CH3CH(CH3)NCHCNC(CH2)CH2 adsorbed on Ni(111)
functional: rev-vdW-DF2
d_min(C–Ni), adsorbate C to surface Ni: 1.89 Å
d_min(N–Ni), adsorbate N to surface Ni: 1.93 Å
largest C-C bond length inside the adsorbate: 1.53 Å
longest carbon-nitrogen bond length in the adsorbate: 1.50 Å

CH3C(CH)NCHCHNC(CH3)CH3 adsorbate on the Al/Ni-terminated NiAl(110) facet
functional: rev-vdW-DF2
d_min(C–Ni), adsorbate C to surface Ni: 2.00 Å
d_min(C–Al), adsorbate C to surface Al: 2.13 Å
d_min(N–Al), adsorbate N to surface Al: 1.88 Å
largest C-C bond length inside the adsorbate: 1.50 Å
longest carbon-nitrogen bond length in the adsorbate: 1.45 Å

SiCH2CHCH2 adsorbed on Ni-terminated δ-Ni2Si(100) (axes b < a < c)
functional: rev-vdW-DF2
d_min(C–Ni), adsorbate C to surface Ni: 2.05 Å
d_min(Si–Ni), adsorbate Si to surface Ni: 2.33 Å
nearest-neighbour distance from adsorbate Si to surface Si: 2.52 Å
longest carbon-hydrogen bond length in the adsorbate: 1.10 Å
largest C-C bond length inside the adsorbate: 1.51 Å
intra-adsorbate C–Si bond length: 1.95 Å